DFT results

1. 2H-zinc monoselenide (101̄0), 3.4 Å thick: PET-OMat-S (machine-learned potential) surface energy σ 0.2 J m⁻² [expt.: ZnSe (F-43m): surface energy 0.6 J/m² ((110) face, fracture energy, fracture experiments)]
2. TaW3 (space group R-3m), (0001) surface, 4.6 Å film: r2SCAN meta-GGA (remark: doubtful: it includes the strain energy of another functional's geometry) surface energy σ 3.6 J m⁻²
3. orthorhombic ordered PtGe₀.₅Si₀.₅ (100) (space group Pmn2₁), 5.4 Å thick: DFT (PBEsol) surface energy σ 1.5 J m⁻²
4. ScNbSi2 (space group Pmn21), (010) surface, 13.9 Å film: PET-OMat-S+D3(BJ) (machine-learned potential) surface energy σ 2.2 J m⁻²
5. ilmenite lithium metaniobate (112̄0), 10.4 Å thick: DFT (PBEsol) surface energy σ 1.0 J m⁻²
6. ZrGeO4 (space group I41/a), (001) surface, 5.3 Å film: MS2 (remark: doubtful: it includes the strain energy of another functional's geometry) surface energy σ 1.1 J m⁻²
7. B2 HfRu (110), 13.6 Å thick: r2SCAN meta-GGA (remark: doubtful: it includes the strain energy of another functional's geometry) surface energy σ 2.5 J m⁻²
8. NaCl-type indium monophosphide (110), 3.9 Å thick: rev-vdW-DF2 surface energy σ 0.7 J m⁻² [expt.: InP (F-43m): surface energy 0.86 J/m² (single crystal, (110) face, indentation bend fracture)]
9. rhombohedral GaAlNAs (112̄0) (space group R3m), 5.4 Å thick: r2SCAN+rVV10 (remark: doubtful: it includes the strain energy of another functional's geometry) surface energy σ 0.7 J m⁻²
10. Cd3ZnSe4 (space group Cm), (010) surface, 10.5 Å film: PBEsol+D3(BJ) (remark: doubtful: it includes the strain energy of another functional's geometry) surface energy σ 0.6 J m⁻²
11. PtPdZn2 (space group Pmmm), (110) surface, 4.4 Å film: PET-MAD-S 1.6 (machine-learned potential) surface energy σ 1.4 J m⁻²
12. orthorhombic LaSn₂ (100) (space group Cmmm), 4.5 Å thick: DFT (PBEsol) surface energy σ 1.0 J m⁻²
13. hexagonal ZrNbN₂ (112̄0) (space group P6̄m2), 9.2 Å thick: PET-OMat-S (machine-learned potential) surface energy σ 2.1 J m⁻²
14. monoclinic In₃AlGaP₅ (010) (space group Cm), 8.1 Å thick: PET-OMat-S (machine-learned potential) surface energy σ 0.6 J m⁻²
15. trigonal ordered Cd₀.₅Hg₀.₅Se (112̄0) (space group P3m1), 4.3 Å thick: PET-OMAD-S (machine-learned potential) surface energy σ 0.2 J m⁻²
16. hcp elemental sodium (0001), 9.3 Å thick: PBEsol+D3(BJ) surface energy σ 0.4 J m⁻² [expt.: Na (bcc, Im-3m): mean surface energy 0.273 J/m² (polycrystal, ultrasonic measurement)]
17. orthorhombic lanthanum lutetium oxide (LaLuO₃) (space group Pnma), (100) surface, 8.8 Å thick: PET-MAD-S 1.6+D3(BJ) (machine-learned potential) surface energy σ 1.4 J m⁻²
18. Ni2Si (space group Pnma), (010) surface, 5.6 Å film: PET-OMat-S (machine-learned potential) surface energy σ 2.0 J m⁻²
19. rhombohedral ordered In₀.₇₅Ga₀.₂₅N (112̄0) (space group R3m), 8.6 Å thick: DFT (PBEsol) surface energy σ 1.4 J m⁻²
20. BaNi2As2 (space group C2/m), (001) surface, 4.0 Å film: MACE-MPA-0 (machine-learned potential) surface energy σ 0.6 J m⁻²
21. C40 VSi2 (space group P6222), (0001) surface, 8.5 Å film: RPBE (remark: doubtful: it includes the strain energy of another functional's geometry) surface energy σ 2.0 J m⁻²
22. RhAuPb4 (space group I422), (100) surface, 10.7 Å film: DFT-LDA surface energy σ 0.7 J m⁻²
23. monoclinic WMo₅ (100) (space group C2/m), 3.8 Å thick: SevenNet-0 (machine-learned potential) surface energy σ 3.0 J m⁻²
24. reidite (zirconium(IV) silicate) (space group I4₁/a), (001) surface, 8.0 Å thick: DFT-LDA (remark: doubtful: it includes the strain energy of another functional's geometry) surface energy σ 1.4 J m⁻²